DFT results

Formula & Symmetry & Case & Functional & Remark & E − E(Cm order, 30% unlike pairs) [meV/atom] \\
\hline
In$_{2}$GaAl$_{2}$BAs$_{6}$ & P1 & P1 configuration, 60% heteroatomic pairs & hybrid DFT (HSE06) & doubtful: it includes the strain energy of another functional's geometry & -1.039 \\